First-principles data

substitutional hydrogen impurity on a host site 4.0 Å below the stepped (321) face of molybdenum, including vacancy formation, with H sitting at the side of the vacancy by BEEF-vdW on rescaled rev-vdW-DF2 geometries (remark: the same calculation in rev-vdW-DF2 missed its lab check on pure metals) => E_f(H_Mo) with μ_H = ½ E(H2, g) and μ_Mo from bulk Mo 2.72 eV
Si-terminated NbSi2(10-12) surface with one Si atom at 0.4 Å depth replaced by Ir by r2SCAN+rVV10 on rescaled rev-vdW-DF2 geometries (remark: the same calculation in rev-vdW-DF2 missed its lab check on pure metals) => Ir_Si defect formation energy with chemical potentials from solid Ir and solid Si 1.13 eV, ΔE_seg (this site minus the equivalent site at 4.1 Å depth) -0.41 eV
substitutional Rh at the Mo site 1.7 Å below the Si-terminated (10-11) surface of hexagonal MoSi2 by r2SCAN+rVV10 on rescaled rev-vdW-DF2 geometries (remark: the same calculation in rev-vdW-DF2 missed its lab check on pure metals) => Rh_Mo defect formation energy with chemical potentials from solid Rh and solid Mo -0.11 eV, ΔE_seg (this site minus the equivalent site at 4.6 Å depth) -0.50 eV
ZrSi2(021) slab with one Hf atom substituted at the Zr site 4.6 Å below its Si-terminated surface, lattice parameters c < a < b by rev-vdW-DF2 (remark: this method missed its lab check on pure metals) => Hf_Zr defect formation energy with chemical potentials from solid Hf and solid Zr 0.28 eV
Mo3Si(110) slab with one Pd atom substituted at the Mo site 2.4 Å below its Si-terminated surface by RPBE on rescaled rev-vdW-DF2 geometries (remark: the same calculation in rev-vdW-DF2 missed its lab check on pure metals) => Pd_Mo defect formation energy with chemical potentials from solid Pd and solid Mo 0.91 eV, ΔE_seg (this site minus the equivalent site at 4.1 Å depth) -0.36 eV
Rh in place of one Ti atom 4.2 Å below the TiN(100) surface by rev-vdW-DF2 (remark: this method missed its lab check on pure metals) => Rh_Ti defect formation energy with chemical potentials from solid Rh and solid Ti 5.79 eV
one Zr atom filling a single Co vacancy 1.9 Å beneath the Co/Si-terminated (110) facet of CoSi2, optimized geometry has Zr off its nominal site by rev-vdW-DF2 (remark: this method missed its lab check on pure metals; a host atom moved far off its site) => Zr-for-Co substitutional energy E_subst (reference states: pure solid Zr, pure ferromagnetic solid Co) 1.00 eV, ΔE_seg (this site minus the equivalent site at 3.8 Å depth) -1.15 eV
Ag in place of one Ru atom 0.3 Å below the Ru(10-11) surface by BEEF-vdW on rescaled rev-vdW-DF2 geometries (remark: the same calculation in rev-vdW-DF2 missed its lab check on pure metals) => Ag_Ru defect formation energy with chemical potentials from solid Ag and solid Ru 0.32 eV, ΔE_seg (this site minus the equivalent site at 4.4 Å depth) -1.54 eV
one Pt atom filling a single Ni vacancy 0.1 Å beneath the Ni/Si-terminated (010) facet of NiSi, lattice constants ordered b < a < c by BEEF-vdW on rescaled rev-vdW-DF2 geometries (remark: the same calculation in rev-vdW-DF2 missed its lab check on pure metals) => Pt-for-Ni substitutional energy E_subst (reference states: pure solid Pt, pure ferromagnetic solid Ni) -0.50 eV, ΔE_seg (this site minus the equivalent site at 5.0 Å depth) -0.37 eV
substitutional iridium impurity on a host site 4.5 Å below the stepped (211) face of rhodium by rev-vdW-DF2 (remark: this method missed its lab check on pure metals) => Ir_Rh defect formation energy with chemical potentials from solid Ir and solid Rh -0.08 eV
Mg on Ta's site in amorphous Ta39Al14N47, mean over sites by r2SCAN (remark: not checked against measurements; a learned potential made the glass) => energy of substitution with Mg and Ta chemical potentials taken from the bulk elements 0.42 eV
substitutional germanium on an molybdenum site in a-Mo2C, mean across local environments, one per site by PBEsol on r2SCAN geometries (remark: not checked against measurements; a learned potential made the glass) => energy of substitution with Ge and Mo chemical potentials taken from the bulk elements 0.36 eV
B on Ni's site in amorphous Ni60Nb40, mean over sites by PBEsol on r2SCAN geometries (remark: not checked against measurements; a learned potential made the glass; only 2 sites gave a value) => energy of substitution with B and Ni chemical potentials taken from the bulk elements -0.18 eV
substitutional rhenium on an ruthenium site in a-Ru80P20, mean across local environments, one per site by r2SCAN (remark: not checked against measurements; a learned potential made the glass) => energy of substitution with Re and Ru chemical potentials taken from the bulk elements -0.13 eV
In in place of one Si atom 2.6 Å below the Si/Ti-terminated Ti5Si3(0001) surface by BEEF-vdW on rescaled rev-vdW-DF2 geometries (remark: the same calculation in rev-vdW-DF2 missed its lab check on pure metals) => formation energy of substitutional In at the Si site relative to InH3(g) − 3/2 H2(g) and Si(s) 0.38 eV
As in place of one Ti atom 0.8 Å below the Si/Ti-terminated TiSi(210) surface, axes b < c < a, As relaxes off the site by BEEF-vdW on rescaled rev-vdW-DF2 geometries (remark: the same calculation in rev-vdW-DF2 missed its lab check on pure metals) => formation energy of substitutional As at the Ti site relative to AsH3(g) − 3/2 H2(g) and Ti(s) 1.64 eV, ΔE_seg (this site minus the equivalent site at 5.1 Å depth) -1.62 eV